{"compound": "substitutional S at the Ni site 4.2 Å below the Al/Ni-terminated NiAl(110) surface", "method": "BEEF-vdW on rescaled rev-vdW-DF2 geometries", "remark": "the same calculation in rev-vdW-DF2 missed its lab check on pure metals", "energy of substituting sulfur from gaseous H₂S less H₂ for nickel, with the removed atom going to ferromagnetic solid nickel [eV]": 2.64}
{"compound": "B_Ir defect 2.2 Å below the Ir(111) surface", "system": "B moves off-site on relaxation", "method": "r2SCAN+rVV10 on rescaled rev-vdW-DF2 geometries", "remark": "the same calculation in rev-vdW-DF2 missed its lab check on pure metals", "B-on-Ir defect formation energy E_f (chemical potentials: gas-phase BH₃ − 3/2 H₂ for B, elemental solid for Ir) [eV]": -0.13, "energy change on moving the impurity to this site from an equivalent site 4.4 Å below the surface [eV]": -0.83}
{"compound": "Si-terminated CoSi₂(111) surface with one Si atom at 4.5 Å depth replaced by F", "system": "F moves off-site on relaxation", "method": "r2SCAN+rVV10 on rescaled rev-vdW-DF2 geometries", "remark": "the same calculation in rev-vdW-DF2 missed its lab check on pure metals; the thin clean slab is slightly more stable with its upper planes slid", "E_sub (F from HF(g) − ½H₂(g), Si to Si(s)) [eV]": 2.94, "energy change on moving the impurity to this site from an equivalent site 6.1 Å below the surface [eV]": -0.19}
{"compound": "substitutional P at the Ti site 2.8 Å below the Si/Ti-terminated C54-TiSi₂(131) surface", "system": "P relaxes to an off-site position, axes chosen so that a < b < c", "method": "rev-vdW-DF2", "remark": "this method missed its lab check on pure metals; metastable, as a structure with a displaced host atom lies lower", "P-on-Ti defect formation energy E_f (chemical potentials: gas-phase PH₃ − 3/2 H₂ for P, elemental solid for Ti) [eV]": 3.00, "energy change on moving the impurity to this site from an equivalent site 4.6 Å below the surface [eV]": -0.30}
{"compound": "Hf_Rh defect 1.2 Å below the Rh(110) surface", "method": "rev-vdW-DF2", "remark": "this method missed its lab check on pure metals", "Hf_Rh defect formation energy with chemical potentials from solid Hf and solid Rh [eV]": -2.89, "energy change on moving the impurity to this site from an equivalent site 5.2 Å below the surface [eV]": -0.38}
{"compound": "Ir in place of one Si atom in the top plane of the Ni/Si-terminated NiSi(111) surface", "system": "axes b < a < c, Ir relaxes off the site", "method": "BEEF-vdW on rescaled rev-vdW-DF2 geometries", "remark": "the same calculation in rev-vdW-DF2 missed its lab check on pure metals; a host atom moved far off its site", "Ir_Si defect formation energy with chemical potentials from solid Ir and solid Si [eV]": 0.80, "energy change on moving the impurity to this site from an equivalent site 4.9 Å below the surface [eV]": -1.05}
{"compound": "W_Pd defect 2.3 Å below the Pd(111) surface", "method": "r2SCAN+rVV10 on rescaled rev-vdW-DF2 geometries", "remark": "the same calculation in rev-vdW-DF2 missed its lab check on pure metals", "W_Pd defect formation energy with chemical potentials from solid W and solid Pd [eV]": -1.59, "energy change on moving the impurity to this site from an equivalent site 4.5 Å below the surface [eV]": -0.21}
{"compound": "Si-terminated PtSi(011) surface with one Si atom at 1.9 Å depth replaced by Ag", "system": "axes chosen so that b < a < c", "method": "rev-vdW-DF2", "remark": "this method missed its lab check on pure metals", "Ag_Si defect formation energy with chemical potentials from solid Ag and solid Si [eV]": 1.65, "energy change on moving the impurity to this site from an equivalent site 5.1 Å below the surface [eV]": 0.46}
{"compound": "substitutional Ga at a lattice site 0.7 Å below the stepped Mo(321) surface", "method": "RPBE on rescaled rev-vdW-DF2 geometries", "remark": "the same calculation in rev-vdW-DF2 missed its lab check on pure metals", "Ga-on-Mo defect formation energy E_f (chemical potentials: gas-phase GaH₃ − 3/2 H₂ for Ga, elemental solid for Mo) [eV]": -2.34, "energy change on moving the impurity to this site from an equivalent site 4.0 Å below the surface [eV]": -1.18}
{"compound": "substitutional Ru on the Rh site 3.3 Å below the Si-terminated (011) surface of MnP-type RhSi", "system": "axes chosen so that b < a < c", "method": "BEEF-vdW on rescaled rev-vdW-DF2 geometries", "remark": "the same calculation in rev-vdW-DF2 missed its lab check on pure metals", "Ru_Rh defect formation energy with chemical potentials from solid Ru and solid Rh [eV]": 0.53}
{"compound": "Si-terminated ZrSi₂(021) surface with one Si atom at 5.3 Å depth replaced by C", "system": "axes c < a < b", "method": "BEEF-vdW on rescaled rev-vdW-DF2 geometries", "remark": "the same calculation in rev-vdW-DF2 missed its lab check on pure metals", "ΔEf(C_Si) vs. CH₄(g) − 2 H₂(g) and solid Si [eV]": 4.37}
{"compound": "Ag in place of one Si atom 0.5 Å below the Si-terminated tetragonal MoSi2(112) surface", "method": "BEEF-vdW on rescaled rev-vdW-DF2 geometries", "remark": "the same calculation in rev-vdW-DF2 missed its lab check on pure metals", "Ag_Si defect formation energy with chemical potentials from solid Ag and solid Si [eV]": 0.54, "energy change on moving the impurity to this site from an equivalent site 4.4 Å below the surface [eV]": -2.67}
{"compound": "substitutional Ge at the Al site 4.2 Å below the Al/Ru-terminated RuAl(110) surface", "method": "BEEF-vdW on rescaled rev-vdW-DF2 geometries", "remark": "the same calculation in rev-vdW-DF2 missed its lab check on pure metals", "Ge_Al defect formation energy with chemical potentials from solid Ge and solid Al [eV]": 0.57}
{"compound": "Pt in place of one Ni atom 4.4 Å below the Ni-terminated δ-Ni2Si(100) surface", "system": "axes b < a < c", "method": "r2SCAN+rVV10 on rescaled rev-vdW-DF2 geometries", "remark": "the same calculation in rev-vdW-DF2 missed its lab check on pure metals; the clean slab may be magnetic", "substitution energy ΔE_sub (Pt source: solid Pt, Ni sink: bulk ferromagnetic Ni) [eV]": 0.01}
{"compound": "substitutional molybdenum on an tantalum site in a-Ta₂N", "system": "averaged over sites", "method": "PBEsol on r2SCAN geometries", "remark": "not checked against measurements; a learned potential made the glass", "substitutional defect formation energy (bulk Mo and bulk Ta reservoirs) [eV]": 0.67}
{"compound": "Si-terminated TaSi₂(101̄2) surface with one Si atom at 1.9 Å depth replaced by Ta", "method": "r2SCAN+rVV10 on rescaled rev-vdW-DF2 geometries", "remark": "the same calculation in rev-vdW-DF2 missed its lab check on pure metals", "Ta_Si defect formation energy with chemical potentials from solid Ta and solid Si [eV]": 1.78, "energy change on moving the impurity to this site from an equivalent site 4.2 Å below the surface [eV]": -0.08}